Computed values

* monoclinic Zr2NiCu(010) surface (space group P2_1/m), 4.1 Å film: mBEEF electronic density of states near the Fermi level (within about 0.2 eV) 0.790 states/eV per atom
* trigonal PdZn2F6 (space group P-31m), Pd_i^0 center, 27-atom cell, from the pure elements: r2SCAN+SOC (remark: doubtful: it includes the strain energy of another functional's geometry) formation enthalpy 1.29 eV
* tetragonal SrIn8 (space group I4/mmm): r2SCAN a 9.901 angstrom, length of lattice vector c 5.057 angstrom, density ρ 6.741 g/cc, mean nearest-neighbour distance 3.149 angstrom, closest atom–atom distance 3.039 angstrom
* Ba3Ta2O7 (space group I4/mmm), neutral C interstitial, 24-atom cell: LDA electronic density of states near the Fermi level (within about 0.4 eV) 0.217 states/eV per atom
* tetragonal Ca4FeO5 (space group I4/m): r2SCAN (remark: doubtful: the run may have ended in a false, metastable or unconverged electronic or spin state) calculated band gap Eg 0.00 eV
* rock-salt BaO (space group Fm-3m), Gd substituting for Ba, 1 in 16: PBEsol (remark: doubtful) M_tot per cell 6.222 Bohr magnetons, largest single-site spin moment (m_max) 6.870 Bohr magnetons
* LaYNi4Sn2 (space group P-6m2): PBEsol electronic density of states near the Fermi level (within about 0.2 eV) 0.680 states/eV per atom, Voigt–Reuss–Hill shear modulus 42.19 GPa, Hill Young's modulus EH 109.9 GPa, elastic constant C11 186.7 GPa, elastic constant C12 95.16 GPa, elastic constant C13 59.80 GPa
* tetragonal InGaAl2P4 (space group P-4m2), V_Al^0 center (site 1 of 3), 32-atom cell: r2SCAN avg. 1NN radial relaxation around the defect (+ outward, − inward) 0.014 angstrom, displacement d_max of the most displaced host atom 0.062 angstrom
* tetragonal ordered W0.4Mo0.6(110) surface (space group I4/mmm), 6.7 Å film: PBEsol electronic density of states near the Fermi level (within about 0.2 eV) 0.959 states/eV per atom
* rhombohedral BaNi4O8 (space group R-3m), Co_Ni center (site 1 of 2), 6.25% Co: PBEsol a 5.651 angstrom, length of lattice vector c 18.51 angstrom, ⟨d⟩ from the doped site to its 6 NNs 1.875 angstrom, per-atom volume change ΔV/V0 -0.477 %
* trigonal Mg2In7(0001) surface (space group P-31m), 14.6 Å film: r2SCAN (remark: doubtful: the k-mesh, or the interpolation on it, may be too coarse) electronic density of states near the Fermi level (within about 0.2 eV) 0.396 states/eV per atom
* rhombohedral Ir3Co(11-20) surface (space group R-3m), 8.0 Å film: r2SCAN total magnetic moment per atom 0.62 Bohr magnetons per atom
* rhombohedral Zn2SnGeS6 (space group R3): rev-vdW-DF2 average electron effective mass 0.11 m_e
* rhombohedral Ba8AuAg3 (space group R-3m): r2SCAN+D4+SOC electronic density of states near the Fermi level (within about 0.4 eV) 1.032 states/eV per atom
* monoclinic SrPt2In2 (space group P2_1/m): r2SCAN+SOC (remark: doubtful: it includes the strain energy of another functional's geometry) ΔEf -0.78 eV/atom
* orthorhombic SrMgCu10 (space group Pmmm), V_Cu^0 center (site 5 of 5), 24-atom cell: r2SCAN avg. 1NN radial relaxation around the defect (+ outward, − inward) -0.005 angstrom, displacement d_max of the most displaced host atom 0.160 angstrom
* trigonal MoVSn2S8 (space group P3m1), Br_S center (site 2 of 8), 1 in 32: mBEEF (remark: doubtful: the average over energy may be far from the value at the Fermi level itself, and can even change the other way) spin polarization P close to the Fermi level 34.66 %
* orthorhombic La2NiSn4(010) surface (space group Amm2), 4.5 Å film: PBEsol electronic density of states near the Fermi level (within about 0.2 eV) 0.720 states/eV per atom
* tetragonal SrCaMo2O8 (space group I-4m2), W_Mo center (site 1 of 2), 1 in 8: r2SCAN calculated widest gap in the density of states around EF 4.332 eV, calculated E_gap (HOMO-LUMO) 4.332 eV
* trigonal MnCu3Al6(11-20) surface (space group P3m1), 6.1 Å film: PBEsol largest single-site spin moment (m_max) 2.999 Bohr magnetons
* hexagonal Zn2In3 (space group P6_3/mmc), In_Zn^0 center, 30-atom cell: r2SCAN electronic density of states near the Fermi level (within about 0.4 eV) 0.348 states/eV per atom
* rhombohedral In3GaAsSb3 (space group R3m): r2SCAN a 4.486 angstrom, length of lattice vector c 44.00 angstrom
* Ca2CoCuO4 (space group Cmmm): SCAN+rVV10 (remark: doubtful: it includes the strain energy of another functional's geometry) ΔEf -2.06 eV/atom
* Ag3Cu (space group P4/nmm), (100) surface, 7.1 Å film: PET-OMAD-S (machine-learned potential) surface energy γ 1.33 J m⁻²